Computed values

| crystal | space group | case | method | remark | result |
|---|---|---|---|---|---|
| CuBC4N4 | P-43m | Co substituting for Cu, 1 in 4 | SevenNet-0 (machine-learned potential) | - | substitution energy -0.1 eV |
| TaW4Mo5 | P4/mmm | - | mBEEF | doubtful | density of states within about 0.2 eV of the Fermi level 0.580 states/eV per atom |
| Tl6Cd2BiSb | Pm | - | rMS-RPBEl | doubtful: it includes the strain energy of another functional's geometry | energy of mixing from Tl3CdBi and Tl3CdSb in the P21/m structure 1.401 meV/atom |
| GeAl2O4 | Ama2 | neutral germanium vacancy (V_Ge), 42-atom supercell, elemental reference states | SOGGA | doubtful: it includes the strain energy of another functional's geometry | formation energy 5.1 eV |
| HfTi4C5 | I4/m | - | r2SCAN | - | density of states within about 0.2 eV of the Fermi level 0.127 states/eV per atom |
| Zr2Sn | I4/mmm | (110) surface, 13.1 Å film | GAM | - | density of states within about 0.2 eV of the Fermi level 1.279 states/eV per atom |
| Mg3Ir2PtIn3 | P-62m | (10-10) surface, 6.6 Å film | TM | doubtful | density of states within about 0.2 eV of the Fermi level 0.537 states/eV per atom |
| WMoRh2 | I4/mmm | neutral rhodium vacancy (V_Rh), 32-atom simulation cell | r2SCAN | - | density of states within about 0.4 eV of the Fermi level 0.642 states/eV per atom |